Computed values

* Si-I, Ge–Te complex (Ge_{Si}–Te_{Si}): HSE06 (remark: shallow levels aren't counted) highest stable charge 2 e, lowest stable charge 0 e
* C₃H₄KN₇O [P2₁], (100) surface, a half-occupied layer of N termination above N, K, a half-occupied layer of N and N: r2SCAN+rVV10 surface energy 0.30 J/m2
* CrTa2Se6 [C2/m], (40-1) surface, ending in Se over Ta: r2SCAN+rVV10 outer atoms move out from slab middle (Se) -0.07 Å
* In6WO12 [R-3], interstitial In: HSE06 (remark: further charges may be stable) transition level above valence band (+3/+2) 3.39 eV, transition level below conduction band (+3/+2) 0.37 eV
* Cu₄Zr₃Si₂ [P-62m], (0001) surface, Zr₃Cu termination above Cu₃Si₂: r2SCAN work function 4.25 eV
* UOF₄ [R3m], (11-20) surface, 2 F termination above F, from the bulk band edges: r2SCAN ionization energy 9.73 eV
* AlNaTe₂ [I4/mcm], (100) surface, Te termination above NaAl: r2SCAN+rVV10 tensile surface stress averaged over directions 0.8 N/m
* Ni₃La [R-3m], (0001) surface, a half-occupied layer of Ni termination above La: r2SCAN outer atoms move out from slab middle (Ni) -0.34 Å
* In₃BiS₆ [P2₁/m], (10-1) surface, S termination above In and S: r2SCAN+rVV10 outer atoms move out from slab middle (S) -0.15 Å
* Mg₃Se₂S [Cc], (13-3) surface, Mg₃Se₂S termination above Mg₃Se₂S: r2SCAN+rVV10 mean surface energy 0.68 J/m², filled surface states above valence top 0.11 eV, mean tensile surface stress averaged over directions 0.1 N/m
* wolframite-type TaGaO₄ [P2/c], Ti substitutional on Ta: r2SCAN with HSE06 band edges (remark: further charges may be stable) transition level above valence band (0/-1) 1.16 eV, transition level below conduction band (0/-1) 3.99 eV, transition level above valence band (-1/-2) 4.99 eV, transition level below conduction band (-1/-2) 0.15 eV
* monoclinic Ga₂O₃, Ti–vacancy complex (Ti_{Ga}–V_{Ga}): HSE06 (remark: v_Ga can rearrange into a lower defect) binding energy (positive if they attract) (Ti_Ga(+1) + v_Ga(0) → Ti_Ga–v_Ga(+1)) 0.11 eV, binding energy (positive if they attract) (Ti_Ga(+1) + v_Ga(-1) → Ti_Ga–v_Ga(0)) 0.85 eV, binding energy (positive if they attract) (Ti_Ga(+1) + v_Ga(-3) → Ti_Ga–v_Ga(-2)) 1.66 eV
* Mo₁₀Ag₆O₃₃ [P-1], Cl substitutional on O, lattice site 2i, frac. coords [0.04, 0.62, 0.63]: r2SCAN with HSE06 band edges transition level above valence band (+1/0) 1.62 eV, transition level below conduction band (+1/0) 1.49 eV, transition level above valence band (0/-1) 2.72 eV, transition level below conduction band (0/-1) 0.40 eV
* GeTe₂O₆ [P2₁/c], Ge-on-Te antisite defect, at the allowed chemical potentials that minimize its formation energy: r2SCAN with HSE06 band edges (remark: further charges may be stable) formation energy with Fermi level in mid gap 2.51 eV
* wurtzite AlN, Si–Zn complex (Si_{Al}–Zn_{Al}): r2SCAN transition level above valence band (+1/0) 0.08 eV
* Mn₂CaSrO₆ [Pmc2₁], (010) surface, 2 O termination above O, from the bulk band edges: HSE06 electron affinity 5.03 eV
* SnCuEr₃S₇ [P6₃], (11-20) surface, a half-occupied layer of Cu₂Sn₂S₂ termination above ErS₂: r2SCAN (remark: 4f levels left out) filled surface states above valence top 0.41 eV, tensile surface stress averaged over directions 0.0 N/m
* ZrBaSi₂O₇ [P2₁/c], (010) surface, Zr termination above Ba, from the bulk band edges: r2SCAN electron affinity -0.19 eV
* In₂C₃N₆ [R-3c], Si substitutional on N: r2SCAN with HSE06 band edges (remark: further charges may be stable) transition level above valence band (+3/+1) 2.02 eV, transition level below conduction band (+3/+1) 1.35 eV, transition level above valence band (+1/-1) 2.13 eV, transition level below conduction band (+1/-1) 1.23 eV
* V₄SrO₁₀ [P-1], (001) surface, O termination above 2 O, 2 O, O and 4 V: r2SCAN+U filled surface states above valence top 0.15 eV, tensile surface stress averaged over directions 3.2 N/m
* Tm4O4(BO3)Cl [P21/c], self-trapped hole: r2SCAN trapping energy 0.88 eV, level above valence band 2.43 eV, distortion energy 1.55 eV
* 3R-MoSeS, interstitial H: r2SCAN+rVV10 with HSE06 band edges (remark: further charges may be stable) transition level above valence band (+1/0) 0.95 eV, transition level below conduction band (+1/0) 0.43 eV
* Sn₆NiHo₂ [Cmmm], (110) surface, Sn termination above Ho: r2SCAN work function 4.11 eV
* TaBaSe₃ [P6₃/mmc], neutral Ba monovacancy, at the Ba-rich extreme: r2SCAN+rVV10 formation energy 4.30 eV